Computed values

Bi1 Sb1 Te3 (P2/m, monoclinic), Si interstitial, atomically ordered alloy by HSE06 (remark: this charge state isn't settled) -> minimum Si–Te interatomic distance in charge state +4 2.48 Å, minimum Si–Te interatomic distance in charge state +2 2.86 Å, minimum Si–Te interatomic distance in charge state 0 2.45 Å